We ran r2SCAN meta-GGA on In2PAs(010) surface (#8) (4.2 Å thick film) and found that its E_vac − E_CBM is 3.5 eV. When a 2D form of GeI2 (#166) (1-layer) is calculated with HISS, the E_vac − E_CBM is 3.5 eV. We ran SCAN on AcOH(110) surface (#216) (10.3 Å thick film) and found that its E_vac − E_CBM is 0.7 eV. When NaTaN2(110) surface (#122) (3.8 Å thick film) is calculated with DFT (PBEsol), the E_vac − E_CBM is 3.0 eV. We ran r2SCAN meta-GGA on In4AlSb5(100) surface (#119) (4.6 Å thick film) and found that its E_vac − E_CBM is 3.7 eV. We ran DFT (PBEsol) on the neutral Co vacancy in a sheet of CoCl3 (32-atom supercell) and found that its E_vac − E_CBM is 6.6 eV. When AgGaOS(110) surface (#14) (9.2 Å thick film) is calculated with DFT (PBEsol), the E_vac − E_CBM is 4.4 eV. We ran DFT (PBEsol) on K3Na2I5(010) surface (#71) (6.8 Å thick film) and found that its E_vac − E_CBM is 1.9 eV.